* the gas-phase reaction [IrCl(cod)]2 → 2 IrCl(cod), cod: 1,5-cyclooctadiene: a collision-limit estimate on ωB97M(2)//PBE0-D3(BJ) (remark: not checked against measurements) log10 k∞ (s⁻¹), upper bound, 200 °C -8.5, log10 k∞ (s⁻¹), upper bound, 300 °C -3.3, log10 k∞ (s⁻¹), upper bound, 400 °C 0.3
* gas-phase reaction InMe2(dmp) → InMe(dmp) + Me, dmp: 3-dimethylaminopropyl: a collision-limit estimate on CCSD(T)//PBE0-D3(BJ) (remark: not checked against measurements) log10 k∞ (s⁻¹), upper bound, 200 °C -12.2, log10 k∞ (s⁻¹), upper bound, 300 °C -6.9, log10 k∞ (s⁻¹), upper bound, 400 °C -3.2
* the gas-phase reaction PtMe2(cod) → PtMe2 + cod, cod: 1,5-cyclooctadiene: a collision-limit estimate on ωB97M-V//PBE0-D3(BJ) (remark: not checked against measurements) log10 k∞ (s⁻¹), upper bound, 200 °C -5.3, log10 k∞ (s⁻¹), upper bound, 300 °C -0.9, log10 k∞ (s⁻¹), upper bound, 400 °C 2.2
* the gas-phase reaction Se(vinyl)2 → Se(vinyl) + vinyl: a collision-limit estimate on CCSD(T)//PBE0-D3(BJ) (remark: not checked against measurements) log10 k∞ (s⁻¹), upper bound, 200 °C -14.2, log10 k∞ (s⁻¹), upper bound, 300 °C -8.5, log10 k∞ (s⁻¹), upper bound, 400 °C -4.4
* gas-phase reaction SeMe(OMe) → SeMe + OMe: a collision-limit estimate on ωB97M-V//PBE0-D3(BJ) (remark: not checked against measurements) log10 k∞ (s⁻¹), upper bound, 200 °C -5.7, log10 k∞ (s⁻¹), upper bound, 300 °C -1.6, log10 k∞ (s⁻¹), upper bound, 400 °C 1.3
* gas-phase reaction RuCpEt(CO)2 → RuCpEt(CO) + CO: a collision-limit estimate on PBE0-D3(BJ) (remark: not checked against measurements) log10 k∞ (s⁻¹), upper bound, 200 °C 0.2, log10 k∞ (s⁻¹), upper bound, 300 °C 3.3, log10 k∞ (s⁻¹), upper bound, 400 °C 5.4
* gas-phase reaction SiH3 → SiH2 + H: a collision-limit estimate on CCSD(T)//PBE0-D3(BJ) (remark: not checked against measurements) log10 k∞ (s⁻¹), upper bound, 200 °C -15.7, log10 k∞ (s⁻¹), upper bound, 300 °C -10.1, log10 k∞ (s⁻¹), upper bound, 400 °C -6.2
* the gas-phase reaction Ru(vtms)(CO)4 → Ru(vtms)(CO)3 + CO, vtms: vinyltrimethylsilane: a collision-limit estimate on ωB97M(2)//PBE0-D3(BJ) (remark: not checked against measurements) log10 k∞ (s⁻¹), upper bound, 200 °C 4.0, log10 k∞ (s⁻¹), upper bound, 300 °C 6.4, log10 k∞ (s⁻¹), upper bound, 400 °C 8.0